{"compound": "amorphous Si17Ga6Te77", "method": "HSE", "remark": "a learned potential made the glass", "computed gap without tail states [eV]": 1.42}
{"compound": "amorphous Sb24Se56.2Te19.8", "method": "r2SCAN+D3", "remark": "a learned potential made the glass", "computed gap without tail states [eV]": 0.95}
{"compound": "amorphous Ge–Si–Te–S (22 at.% Ge, 11 at.% Si, 22.1 at.% Te and 44.9 at.% S)", "method": "HSE", "remark": "a learned potential made the glass", "computed gap without tail states [eV]": 2.10}
{"compound": "amorphous Ge–Sb–Te (32 at.% Ge, 21 at.% Sb and 47 at.% Te)", "method": "HSE", "remark": "a learned potential made the glass", "computed gap without tail states [eV]": 1.22}
{"compound": "amorphous Ge–Te–Se (23 at.% Ge, 69.3 at.% Te and 7.7 at.% Se)", "method": "r2SCAN+D3", "remark": "a learned potential made the glass", "computed gap without tail states [eV]": 0.97}
{"compound": "amorphous Ge–Te–Se (37 at.% Ge, 56.7 at.% Te and 6.3 at.% Se)", "method": "HSE", "remark": "a learned potential made the glass", "computed gap without tail states [eV]": 1.33}
{"compound": "amorphous Ge–As–Te (34 at.% Ge, 26 at.% As and 40 at.% Te)", "method": "HSE", "remark": "a learned potential made the glass", "computed gap without tail states [eV]": 1.33}
{"compound": "amorphous Ge–As–Te–Se (18 at.% Ge, 27 at.% As, 12.1 at.% Te and 42.9 at.% Se)", "method": "HSE", "remark": "a learned potential made the glass", "computed gap without tail states [eV]": 1.89}
{"compound": "amorphous As–Te–Se (23 at.% As, 50 at.% Te and 26.9 at.% Se)", "method": "HSE", "remark": "a learned potential made the glass", "computed gap without tail states [eV]": 1.51}
{"compound": "amorphous Si–As–Sb–Te–S (11.5 at.% Si, 24 at.% As, 23 at.% Sb, 5.8 at.% Te and 35.7 at.% S)", "method": "HSE", "remark": "a learned potential made the glass", "computed gap without tail states [eV]": 1.96}